Computed values

According to r²SCAN+rVV10, (1-ethyl-1,4-cyclohexadiene)(ethylbenzene)ruthenium adsorbed on a full inhibitor layer of bis(dimethylamino)dimethylsilane (bound by SiMe2(NMe2)2 + H* → SiC4H12N* + C2H7N; 2.1 per nm²) on amorphous SiO$_{2}$ film surface with an areal OH density of 4.1/nm² (1.45 nm² cell) (remark: not checked against measurements; one patch of a glass that a learned potential made; the slab has a lower form) has a molecular ΔE$_{ads}$ (negative for binding) of -0.86 eV.